According to r2SCAN, V3Al (P4/mmm) has a dNN(V–Al) of 2.64 Å and a NN V–V separation of 2.64 Å.
At the r2SCAN level, CuScSnS₃ (Cmc2₁) shows a single-crystal elastic constant C11 of 118 GPa, a single-crystal elastic constant C12 of 32.5 GPa, a single-crystal elastic constant C13 of 15.1 GPa, a single-crystal elastic constant C22 of 75.5 GPa, a single-crystal elastic constant C23 of 11.6 GPa and a single-crystal elastic constant C33 of 103 GPa.
According to r2SCAN+rVV10, SrBi₅ (Cmmm) has an average Bader volume of Sr of 20.3 Å³ and an average Bader volume of Bi of 34.1 Å³.
At the r2SCAN level, Zr₂Ni₃Al₅ (Cmc2₁) (remark: metallic, and in good metals electrons carry most of the heat) shows a Pugh ratio (K/G) of 1.87, a P-wave velocity VP of 6.57 km/s, a transverse speed of sound of 3.67 km/s, an average sound velocity of 4.08 km/s, a characteristic Debye temperature Θ of 492 K and a κL,min of 1.3 W/m-K.
According to r2SCAN, KRaBiTeO₆ (P4/nmm) has a principal component of the electric field gradient at the potassium site of 0.107 ×10²¹ V/m², an asymmetry parameter of the electric field gradient at K of 0.00, a magnitude of e²qQ/h at the K site of 0.156 MHz, a highest NQR transition frequency for K of 0.078 MHz, a principal component of the electric field gradient at the radium site of -2.37 ×10²¹ V/m² and an asymmetry parameter of the electric field gradient at Ra of 0.00.
According to r2SCAN+rVV10, C₁₂H₁₃ClN₂OS (P1̄) has a ⟨q_Bader⟩(C) of 0.24 e, a ⟨q_Bader⟩(H) of 0.09 e, a ⟨q_Bader⟩(O) of -1.21 e, a ⟨q_Bader⟩(N) of -1.27 e, a ⟨q_Bader⟩(S) of -0.05 e and a ⟨q_Bader⟩(Cl) of -0.24 e.
At the r2SCAN shifted to the HSE06 gap level, Cd₂ScTaO₆ (P2₁/c) shows a long-wavelength refractive index of 2.14, a clamped-ion dielectric permittivity ε(∞) of 4.58, a real part of the complex refractive index at 589 nm of 2.20, a birefringence in the long-wavelength limit of 0.027, a birefringence at a wavelength of 589 nm of 0.030 and a V-number of 28.
At the r2SCAN level, La₂RhPt₃Ga₄ (P4̄m2) shows an unscreened free-carrier plasma energy ħω_p of 4.03 eV, a minimum Drude plasma frequency over polarization directions of 2.78 eV, a lowest plasmon excitation energy of 13.46 eV, a LSPR quality factor −ε′/ε″ (λ = 633 nm) of 0.23, a solar absorptance at zero transmittance of 40 % and a light transmittance τv of a 10 nm layer of 30 %.
At the r2SCAN level, Li₃Ca₂IrO₆ (C2/m) shows a magnetic moment at the Ir site of 0.86 μB.
According to r2SCAN+U shifted to the HSE06 gap, Li₄Cr₃VO₈ (P2/m) has a long-wavelength refractive index of 2.03, a clamped-ion dielectric permittivity ε(∞) of 4.11, a real part of the complex refractive index at 589 nm of 2.07, a birefringence in the long-wavelength limit of 0.164, a birefringence at a wavelength of 589 nm of 0.184 and a V-number of 32.
According to r2SCAN, UP2O8Cl (C2/m) has an a-axis electron effective mass of 2.4 m0 and an electron mass parallel to the b-axis of 6.1 m0.
At the r2SCAN level, FeIrPt2 (Cmmm) shows an interband contribution to ε2 at 0.5 eV of 101, an interband contribution to ε2 at 0.75 eV of 59, an interband contribution to ε2 at 1 eV of 42, an interband contribution to ε2 at 1.25 eV of 40, an interband contribution to ε2 at 1.5 eV of 37 and an interband contribution to ε2 at 2 eV of 29.